When a Ta–C defect pair (Ta<sub>Zr</sub>–C<sub>O</sub>) in monoclinic ZrO<sub>2</sub> (lowest formation energy configuration for each q) is calculated with HSE (remark: not checked against measurements), the relaxation volume (charge -1, Fermi level at the valence band top) is 1.0 Å³, the relaxation volume (charge -1, Fermi level at the conduction band bottom) is 1.6 Å³, the slope of the formation energy with tensile biaxial strain in the (001) plane (charge -1, Fermi level at the valence band top) is -27 meV/% and the slope of the formation energy with tensile strain under uniaxial stress along [100] (charge -1, Fermi level at the valence band top) is -42 meV/%.

We ran HSE06-D3//r²SCAN+rVV10 on MgCp2 adsorbed on bare anatase TiO2(101) (undissociated, 0.86 molecules/nm²) (remark: not checked against measurements; partly dissociated, with a bond stretched by over 18%) and found that its adsorption energy (negative if bound) is -1.71 eV.

When a substitutional N impurity at the S site in 2H-WS<sub>2</sub> in P6<sub>3</sub>/mmc (net spin moment: 1 μB for charge 0, 0 μB for charge -1) is calculated with HISS (remark: such values missed their lab check), the emission width at 0 K (electron capture at charge 0) is 0.06 eV and the emission width at 0 K (hole capture at charge -1) is 0.05 eV.

When a Si vacancy near the interface of Si2N2O on Si(001) (3.5 Å into the Si from interface 1, at a site bonded to 4 Si) is calculated with HSE (remark: one site in one model; one charge is only metastable; this method missed its lab check), the vertical level above valence band of Si (charge -3 to -2) is 1.37 eV, the relaxation energy after the vertical transition (charge -3 to -2) is 0.16 eV and the mass-weighted displacement ΔQ between the charge states (-2/-3) is 2.3 amu^½ Å.

We ran r²SCAN+rVV10 on one Ti adatom on monolayer WSe<sub>2</sub> stretched biaxially by 3% (remark: this method missed its lab check on barriers) and found that its hopping diffusion barrier in the easiest direction is 0.410 eV.

When a Hf atom (in a molecule with no bond to the surface; bonded to 4 O) of intact adsorbed Hf(OtBu)4 on β-Si<sub>3</sub>N<sub>4</sub>(0001) surface with 6.0 NH<sub>2</sub> and 6.0 NH groups per nm² (surface coverage 0.67 nm⁻²) is calculated with r²SCAN ΔSCF on r²SCAN+rVV10 geometries (remark: its lab check passed, but had no case like this; its calibration, in a metal, may not carry over; less sure for a transition metal in a compound), the core-level Hf 4f7/2 binding energy (from the vacuum level of the adsorbate-free surface, calibrated to one measured line) is 20.72 eV.

We ran HSE06 ΔSCF on r²SCAN+rVV10 geometries on a surface Ga atom (bonded to 3 As, and to N of the adsorbate; 0.2 Å below the adsorbate-free surface's top heavy atom; one of 2 alike) beside intact adsorbed Sn(NMe2)4 on bare GaAs(110) (coverage 0.74 per nm²) (remark: its lab check passed, but had no case like this; partly dissociated, with a bond stretched by over 18%) and found that its core-level Ga 2p3/2 binding-energy shift (relative to the substrate's own line) is -0.06 eV.

When the ligand transfer Cl* + Zn(CH3)2 → CH3* + ZnCl(CH3), which hands CH3 to a top Hf atom (originally bonded to 4 O and 3 Cl) on chlorinated monoclinic HfO2(-111), with 9.2 Cl per nm² (1.31 nm² cell) is calculated with RPBE//r²SCAN+rVV10 (remark: r2SCAN+rVV10 missed its lab check on barriers; includes the strain of a crowded layer), the activation barrier (from the adsorbed state) is 1.46 eV and the transition-state energy (relative to the separated reactants) is 1.69 eV.

When ring fragment cyclo[C(CHCH)CCCHCH] adsorbed on the Al-terminated NiAl(100) facet is calculated with rev-vdW-DF2 (remark: this method missed its lab check), the formation energy (against CH4(g) and H2(g)) is 6.71 eV.

We ran RPBE-D3(0) on r²SCAN+rVV10 geometries on one hydrogen atom on free-standing single-layer hexagonal BN containing a single boron vacancy (as landed) and found that its size of the largest atomic moment that opposes the main one (in its PAW sphere) is 0.53 μB and its size of the largest atomic moment (in its PAW sphere) is 0.53 μB.

We ran DD-PBE0 on HSE06 geometries on a Mg–Fe defect pair (Mg<sub>Ga</sub>–Fe<sub>Ga</sub>) in gallium nitride GaN (charge 0, spin 2, about Cs symmetry, nucleus: Ga with 4 N at 1.94 to 1.96 Å, 3.21 Å from the atom with the most spin, mean of 2 alike) and found that its quadrupole coupling eQVzz/h of ⁶⁹Ga is 8.07 MHz and its net spin on the atom (in its Voronoi cell) is 0.012 electrons.

When chlorine interstitial (Cl_i) in a-In-Ga-Zn-O with In:Ga:Zn = 1:3:2 (per-site values, averaged) is calculated with r²SCAN + transition-state theory (remark: a learned potential made the glass; not checked against measurements; a lower hop is often missed; one hop doesn't show how mobile it is), the log10 of the lowest-barrier hop's rate per second (charge -1, Cl moves to another place, at 100 °C) is -5.1, the log10 of the lowest-barrier hop's rate per second (charge -1, Cl moves to another place, at 250 °C) is 0.0 and the log10 of the lowest-barrier hop's rate per second (charge -1, Cl moves to another place, at 400 °C) is 2.9.

We ran r²SCAN on HSE06 geometries on Cd on In's site in bixbyite In2O3 in Ia-3 (charge 0, spin 1/2, on the In site with 6 O at a mean 2.19 Å, about C2 symmetry, nucleus: In with 6 O at 2.13 to 2.24 Å, 2.24 Å from the atom with the most spin, mean of 2 alike) (remark: the sign means little, as η is near 1) and found that its quadrupole coupling eQVzz/h of ¹¹⁵In is 96.3 MHz.

We ran transition-state theory on ωB97M-V//r²SCAN+rVV10 on the reaction Co(CO)3(NO) → Co(CO)2(NO)* + CO (neutral ligand's displacement) on hydroxylated (101) surface of α-cristobalite SiO<sub>2</sub>, 4.9 OH nm⁻², all single silanols (1.63 nm² surface cell) (remark: not checked against measurements; its electronic state is in doubt) and found that its log10 of the rate of crossing the barrier in s⁻¹ (from the gas at 1 Torr, per free site, 100 °C) is -6.0, its log10 of the rate of crossing the barrier in s⁻¹ (from the gas at 1 Torr, per free site, 200 °C) is -4.4, its log10 of the rate of crossing the barrier in s⁻¹ (from the gas at 1 Torr, per free site, 300 °C) is -3.3, its log10 of the rate of crossing the barrier in s⁻¹ (from the gas at 1 Torr, per free site, 400 °C) is -2.5, its log10 of the rate constant of crossing the barrier in s⁻¹ (from the adsorbed state, 100 °C) is 0.0 and its log10 of the rate constant of crossing the barrier in s⁻¹ (from the adsorbed state, 200 °C) is 2.8.

When the reaction Al(CH3)2Cl* → Al(CH3)2* + Cl* on Al-terminated Al3Ti(110) precovered with 8.6 Br per nm² (1.4 nm² cell) is calculated with harmonic transition-state theory on optB88-vdW//rev-vdW-DF2 (remark: the same calculation in rev-vdW-DF2 missed its lab check on clean surfaces' barriers; the layer has a lower arrangement that the search missed; the surface itself rearranges; counts from the reactant's rearranged layer; the top may be too high, as its layer is in a higher form than the reactant's; may include a further rebuilding of the surface; may be too fast, as any rise to the separated fragments isn't counted), the log10 of the reaction probability per collision from the gas (300 °C, if the layer doesn't block it) is -15.2.

We ran binary-encounter-Bethe (BEB) theory on G0W0 levels//ωB97X-D3(BJ) on gaseous ZnCl(NC4H8) (name: chloro(pyrrolidino)zinc) (remark: this method missed its lab check) and found that its peak total electron-impact ionization cross section is 19.3 Å².

We ran r²SCAN+rVV10 on a freestanding (001)-oriented ZrO<sub>2</sub> thin film 6 cation layers thick, cut from the ferroelectric orthorhombic Pca2_1 phase (c-axis polar slab, 1×2 periodicity, 2 × (OH⁻ on the positive, H⁺ on the negative face), 1 Ta_Zr and 1 N_O per 53 Å² cell, dopants in the film's middle layers) (remark: not checked against measurements; sensitive to the arrangement of H; the k-mesh can miss a band edge) and found that its ionisation energy (polarization's positive face) is 6.35 eV, its ionisation energy (polarization's negative face) is 5.52 eV, its electron affinity (polarization's positive face) is 2.66 eV, its electron affinity (polarization's negative face) is 1.83 eV and its calculated band gap (counting any surface states) is 3.69 eV.

We ran r²SCAN+rVV10 with HSE06 band edges on Pd on Zn's site in MgZnSe2 in P-4m2 (an ordered alloy) and found that its highest stable charge is 1 e.

We ran rev-vdW-DF2 on r²SCAN+rVV10 geometries on one H<sub>2</sub>O molecule on freestanding h-BN monolayer with a 13-atom hole formed by removing the three rings about one B, its 9 dangling-bond rim atoms each capped by one H (remark: r2SCAN+rVV10 missed its lab check on the few such cases measured) and found that its adsorption energy (in its physisorption well, negative if bound) is -0.280 eV.

When monolayer CuInP<sub>2</sub>Se<sub>6</sub> in the CuInP<sub>2</sub>S<sub>6</sub> structure (with +1% strain applied biaxially, initialized polar and then relaxed, upward dipole) is calculated with GGA-PBEsol (remark: not checked against measurements), the lattice constant is 6.430 Å, the thickness between its outer atomic planes is 3.47 Å, the out-of-plane 2D polarization (positive upward) is 2.79 pC/m, the electrostatic potential step (vacuum above minus below) is 0.315 V and the mean in-plane 2D stress (positive if tensile) is 0.78 N/m.

We ran B3LYP-D4/C-PCM on the second transition state in the aqueous cleavage of the Ta-O bond of TaO(OH)2-OTaO(OH)2 (a cluster model of Ta2O5) by H2PO4⁻ (3 further explicit waters, etchant at 1 mol/L, a path on which the metal first binds the new group; at this point: H transfer) and found that its magnitude of the imaginary frequency is 949 cm-1.

When gaseous OsF3 (name: osmium trifluoride) is calculated with binary-encounter-Bethe (BEB) theory on G0W0 levels//ωB97X-D3(BJ) (remark: not checked against measurements), the total electron-impact ionization cross section at 10 eV is 0.00271 Å², the total electron-impact ionization cross section at 12 eV is 0.204 Å², the total electron-impact ionization cross section at 15 eV is 0.737 Å², the total electron-impact ionization cross section at 20 eV is 2.24 Å², the total electron-impact ionization cross section at 30 eV is 4.90 Å² and the total electron-impact ionization cross section at 50 eV is 7.47 Å².

We ran ωB97X-D3(BJ) on the gas-phase oxidative addition Ru(C2H5)Cp(CO) + HBr → RuH(C2H5)CpBr(CO) (remark: a species has a lower, rearranged form) and found that its Br-H distance (broken bond, in the product) is 2.48 Å, its Br-H Mayer bond order (broken bond, in the product) is 0.02, its Ru-Br distance (new bond in the product) is 2.50 Å, its Ru-Br Mayer bond order (new bond in the product) is 0.87, its Ru-H distance (new bond in the product) is 1.57 Å and its Ru-H Mayer bond order (new bond in the product) is 0.77.

We ran r²SCAN on N interstitial at the coincidence-site interface between Si-terminated CoSi<sub>2</sub>(111) and Ta-terminated WC-type TaN(0001) (most favourable interstitial site, a single solute atom per 0.86 nm², 7:12 in-plane cell ratio, misoriented by 10.9°, TaN strained -2.2%/-2.2%) (remark: not checked against measurements; an idealized interface, with no sites tried inside the TaN) and found that its segregation energy from its most stable form, which pushes one Co off its site into an interstice, in bulk CoSi2 (negative if bound) is -2.24 eV.